First-principles data

| compound | symmetry | system | theory | remark | result | experiment |
|---|---|---|---|---|---|---|
| BiAsSe2Te | - | sheet, two layers, turned 180°, Te over Bi | LDA | doubtful | ionization potential (IP) 5.8 eV | - |
| Cs2AgAuO2 | C2/m, #12 | 1 + 1 superlattice | SevenNet-0 (machine-learned potential) | - | GH 4.90 GPa; Young's modulus (Voigt–Reuss–Hill average) 13.32 GPa; highest Gamma-point phonon wavenumber of the calculated cell 537.5 1/cm; polycrystalline Poisson's ratio ν (Hill average) 0.358; vL (polycrystal) 2.060 km/s; transverse acoustic velocity vT in polycrystalline form 0.968 km/s | - |
| CdHgZn2Se4 | P3m1 | 2 + 2 superlattice | PBE+D3 | - | theoretical band gap 0.0 eV | - |
| CuPt-type Ga2SbAs | - | - | PBE | - | volume 27 Å^3/atom | - |
| WS2 | - | 2D sheet, two layers, turned 180°, S over S | r2SCAN+rVV10+SOC | - | electron affinity 4.0 eV | - |
| InGaPSb | P3m1, #156 | - | PET-MAD-S 1.6 (machine-learned potential) | - | volume 27 Å^3/atom | - |
| MnCoRu2O6 | R3 | 1 + 1 superlattice | PET-OMat-S (machine-learned potential) | not the ground state | bulk modulus B 184 GPa | - |
| GaSe | - | sheet, two layers, parallel, Se over a hollow | HSE06@PBE | - | theoretical band gap 2.2 eV | - |
| AlN | F-43m, #216 | - | r²SCAN | - | cell parameter a 4.370 Å; density ρ 3.263 g/cm^3; avg. NN distance rNN 1.892 Å; mean separation ⟨d⟩ between aluminum and its 4 closest neighbors 1.892 Å | a = 4.38 Å (zincblende); AlN (point group 6mm, P63mc): density = 3.26 g/cm³ |
| InS | - | 2D sheet, two layers, turned 180°, S over a hollow | PBE+D3(BJ) | - | interlayer binding energy Eb of the two sheets 0.289 J/m^2 | - |
| Al6SnAu | P4/mmm, #123 | 1 + 1 superlattice | PET-OMat-S (machine-learned potential) | - | bulk modulus B 68 GPa | - |
| InGaAl4P2As4 | Pmm2 | 1 + 1 superlattice | PBE | - | mean separation ⟨d⟩ between indium and its 4 closest neighbors 2.600 Å | - |
| Bi2Se3 | - | 2D sheet, two layers, parallel, Se over Bi | LDA | - | interlayer binding energy Eb of the two sheets 0.203 J/m^2 | - |
| Pb2Sn2SeSTe2 | P4/mmm, #123 | 1 + 1 superlattice | LDA | - | formation energy from the elements -0.3 eV per atom | - |
| In2SeS | - | sheet, two layers, parallel, Se over a hollow | r2SCAN+D4 | doubtful | electron affinity 4.6 eV | - |
| GaAlAsP | Pm, #6 | 1 + 1 superlattice | PBE | - | mh* (harmonic average over directions) 0.245 m₀ | - |